First-principles data

At the PBEsol level, substitutional Bi on the Ta site (3-fold site) in Ta<sub>2</sub>NbN<sub>3</sub> (No. 174) (substituted fraction x = 1/12) (remark: doubtful: two programs disagree under PBEsol) shows a substitution energy of 5.24 eV.

According to HSE06, Hg substituting for Ga in Ti2GaN (P63/mmc) (1 in 8) has a substitution energy of 0.97 eV.

At the r²SCAN level, substitutional Mn on the Os site in α-osmium tetraphosphide (No. 14) (substituted fraction x = 1/6) shows a substitution energy of 0.94 eV.

At the PBEsol level, Hf substituting for U in U3As4 (I-43d) (1 in 12) shows a substitution energy of -0.40 eV.

At the GAM level, Pb substituting for Si (site 2 of 2) in SnSiGe2 (P-4m2) (1 in 6) (remark: doubtful: it includes the strain energy of another functional's geometry) shows a substitution energy of 0.67 eV.

According to MACE-MPA-0 (machine-learned potential), substitutional Zr on the Ta site in TaRuPd<sub>2</sub> (No. 123) (substituted fraction x = 1/8) has a substitution energy of -0.63 eV.

At the r2SCAN+rVV10 level, substitutional vanadium on the Ti site in TiPd<sub>2</sub>Zn (No. 139) (substituted fraction x = 1/8) shows a substitution energy of 0.89 eV.

According to AM05, Al substituting for Hg (site 2 of 2) in CuHgSeBr (Pmma) (1 in 8) (remark: doubtful: it includes the strain energy of another functional's geometry) has a substitution energy of 0.22 eV.

According to HSE06, substitutional Bi on the Sn site in TaSnSe<sub>2</sub> (No. 187) (substituted fraction x = 1/9) (remark: doubtful) has a substitution energy of -0.05 eV.

At the r2SCAN+D3(BJ) level, substitutional Re on the Ta site in CsB<sub>2</sub>TaO<sub>6</sub> (No. 31) (substituted fraction x = 1/4) (remark: doubtful: it includes the strain energy of another functional's geometry) shows a substitution energy of 6.12 eV.

According to vdW-DF-cx, substitutional Hg on the Zn site in Sc<sub>3</sub>Cu<sub>2</sub>Zn (No. 123) (substituted fraction x = 1/4) (remark: doubtful: it includes the strain energy of another functional's geometry) has a substitution energy of -0.59 eV.

At the PBEsol level, substitutional Au on the Ru site (site 2 of 2) in 6H-barium ruthenium trioxide (substituted fraction x = 1/6) shows a substitution energy of 3.05 eV.

According to LDA, a chlorine substitutional on bromine (Cl_Br) (next to 3 Na and 3 Sn) in a sheet of NaSnBr3 (1 in 12) (remark: doubtful: it includes the strain energy of another functional's geometry) has a substitution energy of -0.18 eV.

At the r²SCAN level, substitutional Cr on the Mo site in Cr3Si-type Mo<sub>3</sub>Al (substituted fraction x = 1/24) shows a substitution energy of 0.76 eV.

At the r²SCAN level, substitutional Bi on the Sb site in Hf<sub>3</sub>Zr<sub>3</sub>AuSb<sub>2</sub> (No. 157) (substituted fraction x = 1/6) shows a substitution energy of 1.02 eV.

At the BEEF-vdW level, substitutional Ta on the Ni site in NiAl<sub>2</sub>O<sub>4</sub> (nickel(II) aluminate) (No. 141) (substituted fraction x = 1/4) (remark: doubtful: it includes the strain energy of another functional's geometry) shows a substitution energy of -1.50 eV.